Computed values

formula  space group  system  expt.  functional  remark  result
AuInSn  P4/nmm, #129  -  -  PBEsol  -  min. optical phonon freq. at Γ (imag. as negative) 43.74 cm^-1
KLiTe  P4/nmm  -  -  PBEsol  -  min. optical phonon freq. at Γ (imag. as negative) 68.41 cm^-1; mean phonon thermal conductivity κph at a temperature of 300 K 2.338 W/m·K; lattice contribution to the thermal conductivity normal to the c axis at 300 K 2.801 W/m·K; lattice thermal conductivity κL along c at 300 K 1.411 W/m·K; average lattice thermal conductivity of the isotopically pure crystal at 300 K 2.432 W/m·K
LaPd2  P6/mmm, #191  lattice fixed to that of LaCu2  -  LDA (VWN)  -  mean density of states in a window of roughly ±0.2 eV centred on EF 0.711 states/eV per atom; ⟨vF⟩ 3.724 10⁵ m/s
CuAu-I GaAlAs2  -  -3.6% [001] uniaxial strain  -  PBEsol  -  bulk modulus 74 GPa
Ba2CuO2Cl  R-3m  +1% uniaxial strain along [0001]  -  PET-MAD-S 1.6 (machine-learned potential)  without LO-TO splitting  top zone-centre optical mode 648 cm^-1
Hf2ZrTaN4  I-4m2, #119  -  -  RPBE  -  atomic volume 12 A^3/atom
InTiAlP3  P3m1, #156  -  -  PET-OMat-S (machine-learned potential)  -  formation energy from the elements -0.4 eV/atom
Cu2RhPt  I4/mmm, #139  -  -  r²SCAN  without LO-TO splitting  top zone-centre optical mode 251 cm^-1
B2 MgAg  Pm-3m  +4.5% biaxial strain in the (001) plane  -  PBEsol  -  mean density of states in a window of roughly ±0.2 eV centred on EF 0.292 states/eV per atom; ⟨vF⟩ 12.35 10⁵ m/s; Drude plasma energy ħω_p averaged over directions 8.429 eV; in-plane Drude plasma frequency 8.445 eV; intraband plasma frequency ωp (E ∥ c) 8.397 eV; ρ × λ (directional average) 9.155 10⁻¹⁶ Ω m²
zinc-blende GaP  F-43m  at 1 GPa  GaP (sphalerite, F-43m) at ambient pressure: band gap 2.24 eV (298 K)  HSE06@PBE  -  calculated E_gap 2.2 eV
YGaN2  P3m1  -  -  LDA  doubtful  ε∞ (isotropic average) 7.239; directionally averaged long-wavelength refractive index 2.690
zinc-blende GaAs  F-43m  -  band gap 1.43 eV (bulk)  GW (G0W0@LDA)  -  calculated E_gap 1.0 eV